Simulation summary

Si (space group Fd-3m), slip by 1/6[11-2] on (111), in the glide set, with 2×10²⁰ free holes per cm³ by HSE06 on r2SCAN geometries (remark: not checked against measurements) => γus (normal relaxation only) 1916 mJ/m², γ-surface energy at the full slip vector, atoms relaxed only perpendicular to the slip plane 48.2 mJ/m²
monoclinic HfO2 (space group P21/c), P-for-O substitution (P_O), 3-coordinate O site, mean O–Hf bond length 2.08 Å, spin-only moments 1 μB (charge +6) and 0 μB (charge +5), charge +5 in a higher-lying local minimum by DFT-r2SCAN (remark: it has rearranged away from the named sites; one charge is never the lowest (negative U); an unsure charge correction; one vibration describes it poorly; the host also self-traps holes; from an extrapolated curve; such barriers missed their lab check, and real ones can be far lower) => Marcus barrier for hole capture in charge state +5 0.24 eV
gaseous TeBr⁺, triplet, cation of: tellurium monobromide by B2GP-PLYP-D3(BJ)//ωB97X-D3(BJ) (remark: the singlet is spin-contaminated, so the true gap is probably about twice this) => singlet energy relative to the triplet (without ZPE) 0.31 eV
the gas-phase dissociative ionization e⁻ + CoCl(NH2) → Co(NH2)⁺ + Cl + 2 e⁻ by ωB97M-V//ωB97X-D3(BJ) (remark: not checked against measurements) => thermodynamic threshold energy at 0 K 11.77 eV
free-standing h-BN monolayer with one B vacancy and one Ar atom on its surface by HSE06-D3(BJ) on r2SCAN+rVV10 geometries (remark: r2SCAN+rVV10 missed its lab check on the few such cases measured) => physisorption binding energy Eb (negative for a bound state) -0.090 eV
the (21-32) twin boundary in WC-type MoP by LAK + Landauer transport (remark: the same calculation in r2SCAN missed its lab check on pure metals' clean boundaries) => specific resistance (resistance × area) 2.44 fΩ m², average probability of electron reflection 61.3 %, areal Landauer conductance 0.2514 ×10¹⁵ S/m²
InGaZnO4 (space group P2/m), N–Sn defect pair (N_O–Sn_Ga), Ga and Zn ordered in rows, charge +1, spin 1/2, on the O site with 2 Ga and 2 Zn at a mean 2.03 Å, about C1 symmetry, nucleus: O with 2 Ga at 1.88 to 2.23 Å and 2 Zn at 1.95 to 1.99 Å, 2.72 Å from the atom with the most spin by DFT-HSE06 => ¹⁷O principal hyperfine coupling constant (smallest in magnitude) -9.55 MHz, principal component of A(¹⁷O) with the second-largest magnitude -9.72 MHz, largest-magnitude principal value of the ¹⁷O hyperfine tensor -34.4 MHz, core contribution to the ¹⁷O Fermi contact term 6.61 MHz
Ge, Ge self-interstitial (Ge_i), at the measured lattice, charge 0, atom: Ge with 5 Ge at 2.44 to 2.62 Å, bonded to the defect's own Ge by PBEsol ΔSCF on r2SCAN geometries (remark: such values missed their lab check; one k-point can split like atoms by about 0.3 eV) => Ge 2p core-level binding energy shift from the defect-free crystal 0.09 eV
Ru (space group P63/mmc), Ta on a lattice site (Ta_Ru) by RPBE + defect scattering theory => average residual resistivity per at.% over crystal directions, dilute limit 2.90 μΩ cm per at.%
Ga vacancy with added H near the interface of amorphous SiO2 on amorphous InGaZnO4 (model 2), 2.4 Å into the a-InGaZnO4 from interface 1 by HISS (remark: one site in one model; includes a wider rearrangement of the stack; not checked against measurements) => binding energy of H relative to a free H atom (positive if bound), charge state -2 before and after binding 4.97 eV, binding energy of H relative to a free H atom (positive if bound), Fermi level at the VBM of amorphous InGaZnO4 6.13 eV, binding energy Eb referenced to an isolated H atom, positive for a bound state, for the Fermi level at the middle of the amorphous InGaZnO4 band gap 4.36 eV
a-SiCN:H (39 at.% H, Si36N22C28H54), reaction Si-N + HF → Si-F + H-N of one molecule with one Si-N bond, at one 1.77 Å bond picked for a low transition state, with the attacked Si bonded to 1 H and 3 N, and the leaving N to 1 H and 2 Si at angles of 114° and 126° to the bond by r2SCAN+rVV10 (remark: not checked against measurements; the glass is a bond-switching model) => initial-state energy (molecule next to the bond) referenced to the free gas and the bare glass -0.78 eV
NH2 adsorbed on Rh(111) precovered with 1.9 (EtCp) per nm², 1.57 nm² cell by r2SCAN+rVV10//rev-vdW-DF2 (remark: the same calculation in rev-vdW-DF2 missed its lab check on clean surfaces; the slab's lower magnetic state isn't used; the clean surface's cell may differ in width) => ΔE_ads relative to the clean surface (positive = weaker adsorption) 0.27 eV
Σ3 (111)[1-10] symmetric tilt grain boundary in bcc W by DFT-PBEsol (remark: the same calculation in r2SCAN missed its lab check) => grain boundary formation energy 2.456 J m⁻²
amorphous In2O3, O atom (bonded to 4 In; 3.92 Å from the defect) at interstitial H (charge +1; as a hydroxyl; nearest metals In at 2.5 Å, In at 2.6 Å, In at 2.9 Å, In at 3.1 Å and In at 3.3 Å) by HSE06 on r2SCAN geometries (remark: such values missed their lab check; a learned potential made the glass; the structure isn't a minimum in HSE06) => C_Q (e²qQ/h) of ¹⁷O 2.32 MHz
perovskite BaZrO3, (110) film at 0% biaxial strain, space group C2/m, pseudocubic axes a ≤ b, single domain at 0 K and fixed strain by DFT (LDA) (remark: not checked against measurements; its symmetry isn't settled) => average static dielectric constant 49.9, static dielectric constant perpendicular to the film 49.2, static κ along the a axis 49.8, static permittivity εb 46.7, static permittivity εc 53.3
TaC (space group Fm-3m), W-for-Ta substitution (W_Ta) by DFT-r2SCAN => Bader charge on W 1.63 e, W site moment, m(W) 0.0 μ_B, V_rel -1.5 Å3, shortest W-C interatomic distance 2.22 Å
amorphous InGaZnO_x (In/Ga/Zn molar ratio 1/1/2), In atom (bonded to 6 O; 3.76 Å from the defect) at an O vacancy holding one H (charge +1; as H on metal; the missing O was bonded to 1 In and 3 Zn; nearest metals Zn at 1.8 Å, In at 2.1 Å, Zn at 2.3 Å, Zn at 2.5 Å and Zn at 3.6 Å) by DFT-r2SCAN (remark: such values missed their lab check, which had only other elements; a learned potential made the glass) => ¹¹⁵In C_Q -294 MHz, quadrupolar asymmetry parameter ηQ 0.86
AsMe3 adsorbed on bare Cu(111), coverage 1.14 per nm², intact by rev-vdW-DF2 (remark: the same calculation in r2SCAN+rVV10 missed its lab check) => electronic adsorption energy ΔE_ads, exothermic negative -1.18 eV
4H-SiC, O–H defect pair (O_C–H_i), 4H polytype, charge 0, spin 1/2, on the quasi-cubic site of C, about C1 symmetry, nucleus: C with 4 Si at 1.88 to 1.89 Å, 4.66 Å from the atom with the most spin by DD-PBE0 on HSE06 geometries (remark: this charge is never the stable one) => local spin population from Voronoi analysis 0.015 electrons
α-cristobalite SiO2(101) with 4.9 single silanols per nm², etch step (*O)3SnF + HF(g) → (*O)2SnF2···*OH (HF adding across the Sn-O back bond; Sn in place of the reacting Si atom), 1.63 nm² cell by transition-state theory on HSE06-D3(BJ)//r2SCAN+rVV10 (remark: r2SCAN+rVV10 missed its lab check on barriers; a lower adsorbed state, with the proton already passed, may exist) => decadic logarithm of the barrier-crossing rate constant in s⁻¹ from the adsorbed state at 25 °C 8.8, decadic logarithm of the barrier-crossing rate constant in s⁻¹ from the adsorbed state at 250 °C 10.6, decadic logarithm of the barrier-crossing rate constant in s⁻¹ from the adsorbed state at 600 °C 11.6
the gas-phase dissociation Et2S → CH3CH2SCH2CH2 + H, parent molecule: diethyl sulfide by r2SCAN-D4//ωB97X-D3(BJ) (remark: not checked against measurements) => dissociation energy at 0 K 4.01 eV
gas-phase dissociation Rh(MeCp)(CO) → Rh(CO) + MeCp by ωB97M-V//ωB97X-D3(BJ) (remark: not checked against measurements; a ground state's spin is unsure) => dissociation energy at 0 K 2.83 eV
aqueous-phase hydrolysis of the Ge-Si linkage by water in the Ge(GeH3)(SiH3)(OH)-SiH3 cluster representing SiGe, direct mechanism in pure water, no adduct, 3 extra explicit H2O by ωB97M-V/SMD//B3LYP-D4 (remark: this method missed its lab check) => G(reactant complex) − G(separated reactants) at 25 °C 14.6 kJ mol⁻¹, relative free energy of the TS (Ge-O formation, Ge-Si cleavage and H transfer, separated reactants = 0, 25 °C) 165.8 kJ mol⁻¹, Gibbs energy ΔG of the post-reactive complex relative to the reactants at infinite separation (25 °C) -0.2 kJ mol⁻¹
an isolated pair of neutral H and C atoms, lowest electronic state found, head-on collision, by centre-of-mass energy by scalar-relativistic MP2 (remark: not checked against measurements) => minimum internuclear distance at a collision energy of 1 eV 0.747 Å, minimum internuclear distance at a collision energy of 3 eV 0.699 Å, minimum internuclear distance at a collision energy of 10 eV 0.595 Å, minimum internuclear distance at a collision energy of 30 eV 0.4562 Å, minimum internuclear distance at a collision energy of 100 eV 0.2849 Å, minimum internuclear distance at a collision energy of 300 eV 0.1495 Å
gas-phase reaction HfCl4(py) → HfCl4 + pyridine, py: pyridine by ωB97M(2)//PBE0-D3(BJ) (remark: not checked against measurements) => bond dissociation energy at 298 K (as an enthalpy) 100.8 kJ mol⁻¹
gas-phase dissociative electron attachment e⁻ + Ru(CNMe) → Ru + CNMe⁻ (as loosely held pieces), CNMe: methyl isocyanide by ωB97M-V//ωB97X-D3(BJ) (remark: not checked against measurements; an atom's spin-orbit lowering may be too small) => thermodynamic threshold energy at 0 K 1.97 eV
first transition state in the aqueous cleavage of the Ge-H bond of Ge(SiH3)2F-H (a cluster model of SiGe) by F⁻, 3 further explicit waters, etchant at 1 mol/L, associative path; at this point: Ge-O forms and 2 H transfers by ωB97M-V/SMD//B3LYP-D4 => Ge–H(leaving group) Wiberg bond index 0.93, IAO charge on the central Ge atom 0.53 e, leaving-hydrogen IAO charge -0.10 e, Wiberg bond order of the Ge–O bond being formed 0.38
Pt adsorbed on free-standing monolayer 1T-SnS2 by DFT-HSE06 => lowest-energy charge state for a mid-gap Fermi level 0.00 e, largest stable q (signed) 1 e, lowest stable charge state 0.00 e
NH2- and NH-covered beta-phase Si3N4(0001) (6.0 and 6.0 per nm², respectively), surface N atom (bonded to 2 H and N; 0.6 Å below the adsorbate-free surface's top heavy atom) beside reacted XeF2 (split into Xe (with no bond to the surface), F (with no bond to the surface) and F (on Si)), areal coverage of 0.67 per square nanometer by r2SCAN ΔSCF on r2SCAN+rVV10 geometries (remark: its lab check passed, but had no case like this; other products may be lower) => BE(N 1s) relative to E_vac of the surface prior to adsorption (single-line experimental calibration) 404.43 eV, ΔEB(N 1s) relative to the substrate line 4.01 eV, N 1s CLS in the initial-state approximation, relative to the substrate peak 3.24 eV, final-state (screening) contribution to the N 1s binding energy shift from the substrate line 0.77 eV
CaZn5 (space group P6/mmm) by RPBE + Boltzmann transport (remark: the same calculation in r2SCAN missed its lab check) => λa at 295 K, electron mean free path from (ρλ)_a/ρph,a 7.00 nm, λc at 295 K, electron mean free path from (ρλ)_c/ρph,c 9.28 nm, a-axis electron mean free path at 295 K (current-weighted average) 7.70 nm, current-weighted electron mean free path along the c axis at 295 K 10.4 nm
H2 on clean C54-TiSi2(001), adsorbed without dissociation, 0.64/nm² by optB88-vdW (remark: not checked against measurements; the thin slab distorts; the surface is metastable, as it has a lower form) => electronic adsorption energy ΔE_ads, exothermic negative -0.37 eV
C (space group Fd-3m), interstitial Zn, neutral, 1e20 defects/cm³ by r2SCAN + T-matrix and Boltzmann transport (remark: this method missed its lab check) => average rate of phonon scattering by defects at 4 THz 3.0 ns⁻¹, average rate of phonon scattering by defects at 6 THz 64 ns⁻¹, average rate of phonon scattering by defects at 8 THz 610 ns⁻¹, average rate of phonon scattering by defects at 12 THz 190 ns⁻¹, average rate of phonon scattering by defects at 16 THz 200 ns⁻¹, average rate of phonon scattering by defects at 24 THz 160 ns⁻¹